{"formula": "PtS2", "sg": "R-3m", "case": "gap: HSE06, wavelength: 589, thickness: 500", "xc": "r2SCAN with independent particles and HSE06's gap, at long wavelengths", "index of refraction n(λ → ∞) at the independent-particle level": 3.42, "long-wavelength birefringence in the independent-particle approximation": 0.549}
{"formula": "HfRb2O3", "sg": "P21", "case": "gap: HSE06, wavelength: 470, thickness: 500", "xc": "r2SCAN with independent particles and HSE06's gap, at long wavelengths", "index of refraction n(λ → ∞) at the independent-particle level": 1.68, "long-wavelength birefringence in the independent-particle approximation": 0.030}
{"formula": "MoTiHfO7", "sg": "Cmcm", "case": "gap: HSE06, wavelength: 589, thickness: 500", "xc": "r2SCAN with independent particles and HSE06's gap, at long wavelengths", "index of refraction n(λ → ∞) at the independent-particle level": 2.33, "long-wavelength birefringence in the independent-particle approximation": 0.286}
{"formula": "Nb2CuHS4", "sg": "Pmma", "case": "gap: HSE06, wavelength: 589, thickness: 30", "xc": "r2SCAN with independent particles and HSE06's gap, at long wavelengths", "index of refraction n(λ → ∞) at the independent-particle level": 3.08, "long-wavelength birefringence in the independent-particle approximation": 0.395}
{"formula": "SiO2", "sg": "C2/m", "case": "gap: HSE06, wavelength: 589, thickness: 500", "xc": "r2SCAN with independent particles and HSE06's gap, at long wavelengths", "index of refraction n(λ → ∞) at the independent-particle level": 1.55, "long-wavelength birefringence in the independent-particle approximation": 0.076, "measured": "SiO2 (quartz (amethyst), P3121): size of the birefringence 0.009 (single crystal); SiO2 (quartz, P3121): refractive index 1.5418 (at 656.3 nm, 293 K)"}
{"formula": "Pt2GaSbS2", "sg": "P21", "case": "gap: G0W0, wavelength: 248, thickness: 500", "xc": "r2SCAN with independent particles and G0W0's gap, at long wavelengths", "index of refraction n(λ → ∞) at the independent-particle level": 4.13, "long-wavelength birefringence in the independent-particle approximation": 0.158}
{"formula": "ZnSiSb2", "sg": "I-42d", "case": "gap: own, wavelength: 589, thickness: 500", "xc": "r2SCAN with independent particles and r2SCANh's gap, at long wavelengths", "index of refraction n(λ → ∞) at the independent-particle level": 3.56, "long-wavelength birefringence in the independent-particle approximation": 0.025}
{"formula": "Ge5As4P25", "sg": "P-1", "case": "gap: HSE06, wavelength: 589, thickness: 500", "xc": "r2SCAN+rVV10 with independent particles and HSE06's gap, at long wavelengths", "index of refraction n(λ → ∞) at the independent-particle level": 3.33, "long-wavelength birefringence in the independent-particle approximation": 0.452}
{"formula": "Ga2Cd3Si2As2P2S4", "sg": "P2", "case": "gap: HSE06, wavelength: 532, thickness: 500", "xc": "r2SCAN with independent particles and HSE06's gap, at long wavelengths", "index of refraction n(λ → ∞) at the independent-particle level": 2.69, "long-wavelength birefringence in the independent-particle approximation": 0.060}
{"formula": "SiP6SeCl2", "sg": "P21/c", "case": "gap: HSE06, wavelength: 589, thickness: 500", "xc": "r2SCAN with independent particles and HSE06's gap, at long wavelengths", "index of refraction n(λ → ∞) at the independent-particle level": 2.69, "long-wavelength birefringence in the independent-particle approximation": 0.576}
{"formula": "SiP4SeCl2", "sg": "P-1", "case": "gap: HSE06, wavelength: 589, thickness: 500", "xc": "r2SCAN with independent particles and HSE06's gap, at long wavelengths", "index of refraction n(λ → ∞) at the independent-particle level": 2.51, "long-wavelength birefringence in the independent-particle approximation": 0.480}
{"formula": "Mg2Ti3O8", "sg": "Pmn21", "case": "gap: HSE06, wavelength: 589, thickness: 500", "xc": "r2SCAN with independent particles and HSE06's gap, at long wavelengths", "index of refraction n(λ → ∞) at the independent-particle level": 2.08, "long-wavelength birefringence in the independent-particle approximation": 0.190}
{"formula": "Ti2CaO5", "sg": "Pbam", "case": "gap: own, wavelength: 589, thickness: 500", "xc": "r2SCAN with independent particles and r2SCANh's gap, at long wavelengths", "index of refraction n(λ → ∞) at the independent-particle level": 2.15, "long-wavelength birefringence in the independent-particle approximation": 0.171}
{"formula": "TiHfMg2Cu4O8", "sg": "C2", "case": "gap: HSE06, wavelength: 589, thickness: 500", "xc": "r2SCAN with independent particles and HSE06's gap, at long wavelengths", "index of refraction n(λ → ∞) at the independent-particle level": 2.26, "long-wavelength birefringence in the independent-particle approximation": 0.120}
{"formula": "FeMgLuO4", "sg": "R3m", "case": "gap: HSE06, wavelength: 193, thickness: 500", "xc": "r2SCAN+U with independent particles and HSE06's gap, at long wavelengths", "index of refraction n(λ → ∞) at the independent-particle level": 1.97, "long-wavelength birefringence in the independent-particle approximation": 0.052}
{"formula": "Ti3Zn2O8", "sg": "P-1", "case": "gap: G0W0, wavelength: 589, thickness: 500", "xc": "r2SCAN with independent particles and G0W0's gap, at long wavelengths", "index of refraction n(λ → ∞) at the independent-particle level": 2.16, "long-wavelength birefringence in the independent-particle approximation": 0.203}
{"formula": "Ga4Zn9Te11", "sg": "Cm", "case": "gap: HSE06, wavelength: 589, thickness: 500", "xc": "r2SCAN with independent particles and HSE06's gap, at long wavelengths", "index of refraction n(λ → ∞) at the independent-particle level": 2.95, "long-wavelength birefringence in the independent-particle approximation": 0.025}